Computed values

1. amorphous Al2O3 with 7.2 OH/nm², reaction O-H* + MoO2Cl2 → O-MoO2Cl* + HCl at a full inhibitor layer of butanoic acid (bound by nPrCOOH + OH* → C4H7O2* + H2O; 4.5 per nm²), slab cell with a surface area of 1.11 nm²: r²SCAN+rVV10 (remark: not checked against measurements; from a constrained structure, not a true saddle; one patch of a glass that a learned potential made; the constraint may raise the top; the slab has a lower form; the true top may be higher) TS energy relative to separated reactants 1.69 eV, reaction barrier from the adsorbed state 2.16 eV
2. bare W(110) surface, reaction Zr(NMe2)4 → C8H23N4Zr* + H* (by C-H scission; Zr(NMe2)4 = tetrakis(dimethylamido)zirconium) at a full inhibitor layer of acetylacetone (enol) (bound by Hacac → C5H7O2* + ½ H2; 2.7 per nm²), slab cell with a surface area of 1.48 nm²: r²SCAN+rVV10 (remark: not checked against measurements; an unconfirmed saddle) TS energy relative to separated reactants 1.25 eV, reaction barrier from the adsorbed state 2.03 eV, E_TS(inhibited) − E_TS(uninhibited), each at its best site 5.03 eV